First-principles data

| compound | method | free-carrier plasma frequency ω$_{p}$ [eV] |
|---|---|---|
| digenite (Cu$_{9}$S$_{5}$) | r2SCAN+rVV10, from the optical spectrum | 2.25 |